First-principles data

At the transition-state theory on optB88-vdW//r²SCAN+rVV10 level, the reaction O-H* + Ru(EtCp)2 → O-Ru(EtCp)* + EtCpH (Ru(EtCp)2 = bis(ethylcyclopentadienyl)ruthenium) at a full inhibitor layer of (dimethylamino)dimethyl(3,3,3-trifluoropropyl)silane (bound by SiMe2(C2H4CF3)(NMe2) + H* → SiC5H10F3* + C2H7N; 2.1 per nm²) on a-SiO₂ with an OH site density of 4.1 sites/nm² (in-plane cell area 1.45 nm², pressure of the gas 10 Pa) (remark: not checked against measurements; an unconfirmed saddle; one patch of a glass that a learned potential made; the slab has a lower form; with estimated vibrations) shows an Arrhenius activation energy of the reaction from the adsorbed state at 250 °C of 2.70 eV, a common logarithm of the forward reaction rate coefficient (per second, from the adsorbed state) at 250 °C of -15.0, a log10 of the backward rate constant (s⁻¹) at 250 °C of 6.0 and a base-10 logarithm of the reactive sticking coefficient, 250 °C of -23.8. According to transition-state theory on rev-vdW-DF2//r²SCAN+rVV10, the reaction [C3H2N2]H* + HfCl4 → [C3H2N2]HfCl3* + HCl at a full inhibitor layer of imidazole (bound by imidazole → C3H3N2* + ½ H2; 6.1 per nm²) on pristine Cu(111) (in-plane cell area 1.48 nm², pressure of the gas 10 Pa) (remark: not checked against measurements; with estimated vibrations) has an Arrhenius activation energy of the reaction from the adsorbed state at 250 °C of 2.22 eV, a common logarithm of the forward reaction rate coefficient (per second, from the adsorbed state) at 250 °C of -8.7 and a base-10 logarithm of the reactive sticking coefficient, 250 °C of -22.4. According to transition-state theory on r²SCAN+rVV10, the reaction Ru(tmm)(CO)3 → C7H5O3Ru* + H* (by C-H scission; Ru(tmm)(CO)3 = tricarbonyl(trimethylenemethane)ruthenium) at a full inhibitor layer of butanethiol (bound by BuSH → C4H9S* + ½ H2; 6.1 per nm²), less one molecule per cell, on pristine W(110) (in-plane cell area 1.48 nm², pressure of the gas 10 Pa) (remark: not checked against measurements; the reference layer relaxed to a lower form; with estimated vibrations) has an Arrhenius activation energy of the reaction from the adsorbed state at 250 °C of 1.42 eV, a log10(ν / s⁻¹) of the reaction out of the adsorbed state at 250 °C of 10.3, a common logarithm of the forward reaction rate coefficient (per second, from the adsorbed state) at 250 °C of -3.4, a log10 of the backward rate constant (s⁻¹) at 250 °C of 2.7 and a base-10 logarithm of the reactive sticking coefficient, 250 °C of -16.4. At the transition-state theory on r²SCAN+rVV10 level, the reaction MoCl5 → MoCl4* + Cl* at a full inhibitor layer of diethyl disulfide (bound by Et2S2 → 2 C2H5S*; 2.8 per nm²) on clean TiN(100) (in-plane cell area 1.78 nm², pressure of the gas 10 Pa) (remark: not checked against measurements; from a constrained structure, not a true saddle; its electronic state is in doubt; the adsorbed precursor is ionized, so this holds only at about one per cell; the top may be a constrained point on the way into the layer; with estimated vibrations) shows an Arrhenius activation energy of the reaction from the adsorbed state at 400 °C of 0.57 eV, a log10(ν / s⁻¹) of the reaction out of the adsorbed state at 400 °C of 12.2, a common logarithm of the forward reaction rate coefficient (per second, from the adsorbed state) at 400 °C of 7.9 and a lg(rf / s⁻¹) per site, reverse reaction excluded, T = 400 °C of 4.1.